Simulation summary

Al2Sc3Zn3 in Cmcm, orthorhombic by DFT-r2SCAN -> states at the Fermi level 0.64 per eV per atom
Ti2SnO6 in P-31m by DFT-r2SCAN -> distance to the next valence band 0.35 eV
CaMgSe2 in R3m, rhombohedral by DFT-r2SCAN -> calculated band gap 2.62 eV
Fe2CoGe in F-43m by DFT-r2SCAN -> electrons per atom (filled shells, Fe 3d) 6.8, band centre from the Fermi level (filled shells, Fe 3d) -2.56 eV, electrons per atom (filled shells, Co 3d) 7.9, band centre from the Fermi level (filled shells, Co 3d) -2.25 eV, electrons per atom (filled shells, Ge 4s) 1.4, band centre from the Fermi level (filled shells, Ge 4s) -10.21 eV
AgAsPtS2 in Cmc21, orthorhombic by r2SCAN shifted to the HSE06 gap -> refractive index at 589 nm (along a) 3.44, refractive index at 589 nm (along b) 4.10, refractive index at 589 nm (along c) 3.55
Br6CuMnRb in C2, monoclinic by r2SCAN+U+rVV10 -> electron mass (along b) 0.93 m_e, electron mass (at 17° from the normal to the bc plane) 39 m_e
La2MnN3 in P1, triclinic by DFT-r2SCAN -> magnetic moment 0.25 μB per atom
Mn3Cr3Te2O16 in P1 by r2SCAN+U -> hole mass (along [110]) 0.91 m_e, hole mass (along [1−10]) 2.0 m_e